Within transition-state theory on rev-vdW-DF2//r2SCAN+rVV10, the reaction OH* + OctSH → C8H17S* + H2O (OctSH = 1-octanethiol) on amorphous SiO2 with 4.1 OH per nm² (2.90 nm² cell, gas at 10 Pa) (remark: this method missed its lab check on sticking probabilities; one patch of a glass that a learned potential made; the slab has a lower form) is found to have a Arrhenius activation energy of the reaction from the adsorbed state (250 °C) of 1.59 eV, a log10 of the rate constant of the reaction from the adsorbed state in s⁻¹ (250 °C) of -4.2, a log10 of the reverse rate constant in s⁻¹ (250 °C) of 0.1 and a log10 of the reaction probability per collision (250 °C) of -14.1.